Simulation summary

When the reaction Ir(MeCp)(chd)* + O* → Ir(MeCp)* + cyclo[CH(O)CHCH2CH2CHCH]* on Ir(111) precovered with 5.0 O per nm² (1.61 nm² cell, chd: 1,3-cyclohexadiene) is calculated with optB88-vdW//rev-vdW-DF2 (remark: the same calculation in rev-vdW-DF2 missed its lab check on clean surfaces' barriers; the path may rise further; only an estimate, as no saddle converged), the activation barrier from the separately adsorbed reactants is 0.80 eV. When the surface reaction (CH3)2NNH2* → CH3N(CH2)NH2* + H* over Ru(0001) at a chd coverage of 1.9 per nm² (1.59 nm² cell, chd: 1,3-cyclohexadiene) is calculated with harmonic transition-state theory on optB88-vdW//rev-vdW-DF2 (remark: the same calculation in rev-vdW-DF2 missed its lab check on clean surfaces' barriers; may be too fast, as any rise to the separated fragments isn't counted), the log10 of the forward rate constant in s⁻¹ (200 °C) is 7.1, the log10 of the forward rate constant in s⁻¹ (300 °C) is 8.0 and the log10 of the forward rate constant in s⁻¹ (400 °C) is 8.7. We ran DD-r²SCAN on interstitial Zr in monoclinic ZrO2 (P21/c) (net spin 0 μB at charge +4 and 1 μB at charge +3) (remark: an unsure charge correction; the host also self-traps holes; such values missed their lab check) and found that its emission width at 0 K (hole capture at charge +3) is 0.53 eV. We ran HSE06 (relaxed in HSE06) on Cl_i in a-Ga-Zn-O (Ga:Zn = 1:2) (at a site where it rests at charge -1 as a chloride ion, with Cl bonded to Zn at 2.29 Å, Zn at 2.59 Å, Zn at 2.78 Å, Zn at 2.79 Å, Fermi level at the conduction band minimum, against ½Cl2) (remark: a learned potential made the glass; not checked against measurements; one site in one model; includes a lasting rearrangement of the glass) and found that its formation energy (charge -1) is -1.31 eV. When GaSb (F-43m) (sheared along [11-2] on (111), cell otherwise free to relax) is calculated with r²SCAN, the strain normal to the plane (at 21% shear strain) is 0.2 %, the strain normal to the plane (at 24.5% shear strain) is 0.0 %, the strain normal to the plane (at 28% shear strain) is -0.2 %, the strain normal to the plane (at 31.5% shear strain) is -0.5 % and the strain normal to the plane (at 35% shear strain) is -0.9 %. We ran PBEsol on HSE06 geometries on a bismuth-on-titanium substitution (BiTi) in anatase TiO2 (charge 0, spin 1/2, about D2d symmetry, nucleus: O with 2 Ti at 1.89 to 1.96 Å and 1 Bi at 2.11 Å, 2.11 Å from the atom with the most spin, mean of 4 alike) (remark: this charge is never the stable one) and found that its isotropic ¹⁷O hyperfine coupling a is -44.6 MHz, its axial ¹⁷O hyperfine coupling b (A∥ = a + 2b) is -11.4 MHz, its quadrupole coupling eQVzz/h of ¹⁷O is -3.38 MHz and its net spin on the atom (in its Voronoi cell) is 0.074 electrons. We ran rev-vdW-DF2//r²SCAN+rVV10 on the reaction O-H* + ZnEt2 → O-ZnEt* + C2H6 (first ligand exchange) on TiN(111), with a full layer of O in the places of the next N, and H on one O in three (0.93 nm² surface cell) (remark: r2SCAN+rVV10 missed its lab check on barriers) and found that its activation barrier (from the adsorbed state) is 0.17 eV, its transition-state energy (relative to the separated reactants) is -0.39 eV, its reverse barrier (from the adsorbed products) is 1.48 eV and its overall barrier (largest rise from any state to a later one, desorption included) is 0.28 eV. When interstitial Fe in monoclinic HfO2 (P21/c) (net spin 3 μB at charge +3 and 4 μB at charge +2) is calculated with HSE (remark: a lower electronic state was found; such values missed their lab check), the relaxation energy (charge +3, from the geometry of charge +2) is 1.31 eV, the Huang Rhys factor (charge +3, from the geometry of charge +2) is 25, the effective phonon energy (charge +3, along the +3/+2 configuration coordinate) is 48 meV, the relaxation energy (charge +2, from the geometry of charge +3) is 1.41 eV, the Huang Rhys factor (charge +2, from the geometry of charge +3) is 29 and the effective phonon energy (charge +2, along the +3/+2 configuration coordinate) is 44 meV.